Simulation summary

Within harmonic transition-state theory on RPBE//rev-vdW-DF2, the O-transfer step from adsorbed HCO to the Ru(10-11) surface, HCO* → CH* + O* is found to have a log10 of the forward rate coefficient in s⁻¹ at 200 °C of 7.1, a log10 of the forward rate coefficient in s⁻¹ at 300 °C of 8.1, a log10 of the forward rate coefficient in s⁻¹ at 400 °C of 8.9 and a log10 of the reverse rate constant in s⁻¹ at 300 °C, per site at unit coverages of -3.7. MoI adsorbed on Si-terminated hexagonal MoSi2(10-11) was studied in rev-vdW-DF2 (remark: this method missed its lab check), where its energy of formation from Mo(s), HI(g) and H2(g) equals -1.13 eV. An ordered monolayer of the sulfonic acid C6H6O3S (R-SO3H → RSO3* + H*, R = phenyl, H* on a surface anion) on bare m-WO3(001) surface (packing density 1.84 molecules/nm², 1 per supercell) was studied in rev-vdW-DF2 (remark: this kind of calculation missed its lab check; such tilts were far too large; protons moved, so the layer isn't quite the equation's product), where its tail tilt angle θ from the surface normal equals 61 °. Within HISS, interstitial H near the interface of monoclinic HfO2(001) on amorphous SiO2 (1.6 Å into the amorphous SiO2 from interface 1, bonded to 1 O at charge +1, bonded to 1 Si at charge -1, Fermi level at the VBM of monoclinic HfO2, against H2 molecules) (remark: one site in one model; includes a wider rearrangement of the stack; the H stays a proton, with its electrons on the stack's own atoms; not checked against measurements) is found to have a formation energy of the defect with charge q = 0 of 1.33 eV. MoF6 adsorbed on a full inhibitor layer of bis(dimethylamino)dimethylsilane (bound by SiMe2(NMe2)2 + H* → SiC4H12N* + C2H7N; 1.8 per nm²), less one molecule per cell, on amorphous Al2O3 with 7.2 OH per nm² (1.11 nm² cell, gas at 10 Pa) was studied in transition-state theory on HSE06-D3(BJ)//r²SCAN+rVV10 (remark: not checked against measurements; one patch of a glass that a learned potential made; the slab has a lower form; with estimated vibrations), where its lg θeq for molecular adsorption at 400 °C, with no reactions considered equals -6.2. Within LAK on r²SCAN geometries, an O atom (neighbours Ga at 1.85 Å (which has 3 O), Zn at 2.01 Å (4 O), Zn at 2.06 Å (4 O), Zn at 2.08 Å (4 O); 2.84 Å from the defect) at an O vacancy (charge +1; the missing O was bonded to 2 Ga and 1 Zn; nearest metals Ga at 1.6 Å, Ga at 1.9 Å, Zn at 2.2 Å, Zn at 3.0 Å and Zn at 3.4 Å) in non-crystalline Ga-Zn oxide of metal composition Ga:Zn = 1:5 (remark: a learned potential made the glass; the structure isn't a minimum in HSE06; this form is never the stable one in HSE06) is found to have a s-like net spin within the atom's PAW radius of 0.003 electrons and a p contribution to the atom's net spin in its projector augmented-wave (PAW) sphere of 0.051 electrons. Within rev-vdW-DF2//r²SCAN+rVV10, the reaction O-H* + HfCl4 → O-HfCl3* + HCl (first ligand exchange) on hydroxylated (0001) surface of hexagonal La2O3 with 10.0 OH groups per nm² (lateral cell area of 1.20 nm²) (remark: not checked against measurements) is found to have a reaction energy for the lowest-energy site found, between separated reactants and separated products of -2.46 eV. Within r²SCAN+rVV10, the reaction Si-N + NH3 → Si-NH2 + H-N of one molecule with one Si-N bond in hydrogenated a-SiCN containing 21 atom % H (Si46N32C26H28 supercell) (for a single 1.84 Å bond selected for its low transition-state energy, attacked Si coordinated by 1 N and 3 C, leaving N by 3 Si at 84° and 132° to that bond) (remark: this method missed its lab check on reaction energies; the glass is a bond-switching model; this glass's gap and easiest reactions may be those of defects) is found to have a reaction energy relative to the gas-phase molecule and the pristine glass (negative = exothermic) of -0.97 eV. Within ωB97X-D3(BJ), gaseous WOCl4(OH2)⁺ (doublet, cation of: aquatetrachlorooxotungsten) is found to have a W partial atomic charge (Hirshfeld) of 0.68 e, a Hirshfeld atomic charge of the terminal O on the W centre of -0.17 e, a minimum Hirshfeld charge on a single Cl atom of 0.03 e, a highest q_Hirshfeld among the Cl atoms of 0.10 e, a Hirshfeld charge on the aqua ligand of 0.25 e and a net Hirshfeld spin population at the W site of 0.01. a regular Ge-O bond near the interface of GeO2 on Ge(001) (1.4 Å into the amorphous GeO2 from interface 1, total charge 0, reaction: Ge-O + HF → Ge-F + H-O) was studied in hybrid DFT (HSE06) (remark: one path at one site in one model; may include a change elsewhere in the stack; not checked against measurements), where its ETS relative to neutral site + HF(g) equals 0.51 eV and its formation energy of the final state from the neutral site and gas-phase HF equals -0.11 eV. Within DFT (PBEsol), perovskite BaTiO3 with 2 Al for Ti and 1 O vacancy in 8 formula units (lowest arrangement found, stress-free, space group P4mm, pseudocubic axes a ≤ b ≤ c, single domain at 0 K and fixed strain) (remark: the same calculation in r2SCAN+rVV10 missed its lab check; the cell is polar, so this may be a frozen ferroelectric's response) is found to have an average static dielectric constant of 96.9, an a-axis static dielectric constant of 132, a static κ along the b axis of 132 and a static dielectric constant along c of 26.0. Within harmonic transition-state theory on r²SCAN+rVV10//rev-vdW-DF2, the surface dissociation step C2H4* + * → CH2CH* + H* on Al/Rh-terminated RhAl(110) (remark: the same calculation in rev-vdW-DF2 missed its lab check on barriers) is found to have a log10 of the forward rate coefficient in s⁻¹ at 200 °C of 6.3, a log10 of the forward rate coefficient in s⁻¹ at 300 °C of 7.4, a log10 of the forward rate coefficient in s⁻¹ at 400 °C of 8.1, a log10 of the reverse rate constant in s⁻¹ at 300 °C, per site at unit coverages of 8.6 and a log10 of the reaction probability per gas-surface collision at 300 °C of 0.0.